{"compound": "amorphous SiO2 with 4.1 OH per nm²", "system": "band of the O-H stretch of hydrogen-bonded OH bonded to Si (the lower in wavenumber of 2 such; one mode per cell) at the reacting site after the step O-H* + O-Hf(C5H5)(NMe2)2* → (O)2Hf(C5H5)(NMe2)* + HNMe2 (earlier: HfCp(NMe2)3 binds at O-H and loses NMe2 as HNMe2), 1.5 nm² cell", "method": "r2SCAN+rVV10", "remark": "not checked against measurements; one small patch, and a learned potential made the glass; the product may have lower forms", "IIR per cell (E ⊥ surface) [km/mol]": 350}
{"compound": "H-terminated Si(110) (apart from the reaction site)", "system": "band of the symmetric C-H stretch of CH3 bonded to Si (one mode per cell) at the reacting site after the step SiH3CH3(g) → SiH2CH3* + H* (at two bonded surface atoms (bare Si and bare Si)), cell covering 1.3 square nanometres", "method": "DFT-PBEsol", "remark": "not checked against measurements; the product may have lower forms", "IIR per cell (E ⊥ surface) [km/mol]": 1.6}
{"compound": "germanium (100)-(2×1) surface with one OH group and one hydrogen atom per dimer and the groups lined up on one side of the row", "system": "band of the C-H stretch of CH2 bonded to C and N (the higher in wavenumber of 2 such; one mode per cell) at the reacting site after the step O-H* + Hf(NEtMe)4 → O-Hf(NEtMe)3* + HNEtMe, cell covering 1.3 square nanometres", "method": "r2SCAN+rVV10", "remark": "not checked against measurements; this method's intensities are noisy on Si and Ge, and weak ones by twofold or more; the product may have lower forms", "IIR per cell (E ⊥ surface) [km/mol]": 2.7}
{"compound": "hydroxylated m-HfO2(-111) with 2.3 terminal and 2.3 bridging OH groups per nm²", "system": "band of the antisymmetric C-H stretch of CH3 bonded to Si (6 modes per cell) at the reacting site after the step O-H* + SiMe3Cl → O-SiMe3* + HCl, cell covering 1.3 square nanometres", "method": "rev-vdW-DF2", "remark": "not checked against measurements; the product may have lower forms", "IIR per cell (E ⊥ surface) [km/mol]": 19}
{"compound": "β-Si3N4(0001) with 6.0 Cl and 6.0 NH per nm²", "system": "band of the antisymmetric Si-N stretch of NH bonded to two Si (mixed with the bend of NH bonded to two Si; motion of the slab's own bonds; 9 modes per cell), cell covering 1.5 square nanometres", "method": "r2SCAN+rVV10", "remark": "not checked against measurements", "IIR per cell (E ⊥ surface) [km/mol]": 12}
{"compound": "hydroxylated α-Al2O3(0001) slab bearing 15.3 bridging OH per square nanometer of surface", "system": "band of the bend of OH bonded to two Al (the 3rd highest in wavenumber of 3 such; one mode per cell) at the reacting site before the step O-H* + SiMe3(NMe2) → O-SiMe3* + HNMe2, cell covering 1.4 square nanometres", "method": "r2SCAN+rVV10", "remark": "not checked against measurements; less sure, as it couples to atoms that were held", "IIR per cell (E ⊥ surface) [km/mol]": 3.8}
{"compound": "clean Ru(0001) surface", "system": "band of the bend of NH bonded to N and two Ru (the lower in wavenumber of 2 such; one mode per cell) at the reacting site after the step N2H4 → NHNH2* + H* (N2H4 dissociates at a bond to H), cell covering 1.0 square nanometres", "method": "rev-vdW-DF2", "remark": "not checked against measurements; the product may have lower forms", "IIR per cell (E ⊥ surface) [km/mol]": 0.0}